DFT results

We ran PBEsol on HSE06 geometries on a defect pair of a Ga vacancy defect and a substitutional Si impurity at the Ga site in zincblende gallium monophosphide (#216) (charge 0, spin 1, about Cs symmetry, nucleus: P with 4 Ga at 2.36 to 2.38 Å, 3.84 Å from the atom with the most spin, mean of 2 alike) and found that its spin-up minus spin-down electron count in the atom's Voronoi cell is 0.047 electrons. When a substitutional Pt impurity at the Si site in 3C-carborundum (3C polytype, charge +1, spin 1/2, about C1 symmetry, nucleus: Si with 4 C at 1.88 to 1.90 Å, 3.15 Å from the atom with the most spin) is calculated with PBEsol on HSE06 geometries, the spin-up minus spin-down electron count in the atom's Voronoi cell is 0.013 electrons. When a defect pair of a substitutional Ta impurity at the Hf site and a substitutional Sr impurity at the Hf site in monoclinic hafnium(IV) oxide (#14) (charge -2, spin 1/2, about C1 symmetry, nucleus: Hf with 7 O at 2.07 to 2.26 Å, 3.41 Å from the atom with the most spin) is calculated with PBEsol on HSE06 geometries, the spin-up minus spin-down electron count in the atom's Voronoi cell is 0.022 electrons. When a defect pair of a substitutional Mg impurity at the Zr site and a substitutional Cl impurity at the O site in monoclinic zirconium(IV) oxide (#14) (charge -2, spin 1/2, on the O site with 3 Zr at a mean 2.09 Å, about C1 symmetry, nucleus: Zr with 7 O at 2.07 to 2.27 Å, 3.18 Å from the atom with the most spin) is calculated with HSE, the spin-up minus spin-down electron count in the atom's Voronoi cell is 0.176 electrons, the net s-electron spin within the atom's projector augmented-wave sphere is 0.011 electrons, the N_p↑ − N_p↓ in the atom's PAW sphere is 0.001 electrons, the N_d↑ − N_d↓ in the atom's PAW sphere is 0.123 electrons and the f-projected spin magnetization within the atom's PAW sphere is 0.001 electrons. We ran DD-PBE0 on HSE06 geometries on a defect pair of a substitutional Ti impurity at the Hf site and a substitutional C impurity at the O site in ordered Hf0.5Zr0.5O2 (#7) (polar orthorhombic phase, Hf and Zr in alternate (001) planes, charge +1, spin 1/2, on the O site with 2 Hf and 1 Zr at a mean 2.11 Å, about C1 symmetry, nucleus: Zr with 6 O at 2.03 to 2.28 Å and 1 C at 2.59 Å, 2.59 Å from the atom with the most spin) (remark: this charge is never the stable one) and found that its spin-up minus spin-down electron count in the atom's Voronoi cell is 0.087 electrons. We ran PBEsol on HSE06 geometries on a defect pair of an interstitial Cr atom and substitutional Zn in diamond cubic elemental silicon (charge -1, spin 5/2, about C3v symmetry, nucleus: Cr with 1 Zn at 2.48 Å and 9 Si at 2.51 to 2.78 Å, part of the defect and with the most spin) and found that its spin-up minus spin-down electron count in the atom's Voronoi cell is 3.030 electrons. When a substitutional Ni impurity at the Si site in zincblende Si0.5Ge0.5 (an ordered alloy, charge -1, spin 1/2, about Cs symmetry, nucleus: Ge with 1 Ni at 2.29 Å and 3 Si at 2.35 to 2.43 Å, 2.29 Å from the atom with the most spin) is calculated with PBEsol on HSE06 geometries (remark: not the lowest state that a search found; not HSE06's ground state), the spin-up minus spin-down electron count in the atom's Voronoi cell is 0.004 electrons. When a defect pair of a substitutional La impurity at the Al site and a substitutional Ga impurity at the Al site in α-aluminum(III) oxide (#167) (charge -1, spin 1/2, about C1 symmetry, nucleus: Al with 6 O at 1.84 to 1.98 Å, 3.67 Å from the atom with the most spin) is calculated with r2SCAN on HSE06 geometries (remark: this charge is never the stable one), the spin-up minus spin-down electron count in the atom's Voronoi cell is 0.002 electrons.